With r²SCAN+rVV10, we obtain for CeSrBr6 in C2/m a me* (DOS) of 39 m_0, an effective density of states at the conduction band edge at 300 K of 6.2e+21 cm^-3, an energy of the next conduction band above the lowest one of 0.10 eV, a hole eff. mass of 3.5 m_0, an intralayer hole effective mass of 4.3 m_0 and a density of states effective mass of holes of 4.7 m_0.
Calculations on La2TiCo16 in R3m with r2SCAN yield a titanium electric field gradient (Vzz) of 4.07 ×10²¹ V/m², a (Vxx − Vyy)/Vzz at the Ti site of 0.00, a Ti quadrupolar coupling magnitude of 24.3 MHz and a highest pure quadrupole resonance frequency of titanium of 5.21 MHz.